{"compound": "MnCp2 adsorbed on α-cristobalite SiO2(101) with 4.9 single silanols per nm²", "system": "coverage 0.61 per nm², intact", "method": "RPBE-D3//r2SCAN+rVV10", "remark": "the same calculation in r2SCAN+rVV10 missed its lab check", "adsorption energy, negative when adsorption is favourable [eV]": -0.80}
{"compound": "atomic F on bare a-HfO2", "system": "coverage 0.84 per nm²", "method": "r2SCAN+rVV10", "remark": "not checked against measurements; one small patch, and a learned potential made the glass", "adsorption energy, negative when adsorption is favourable [eV]": -3.41, "adsorption energy referenced to half a gas-phase F2 molecule [eV]": -2.55}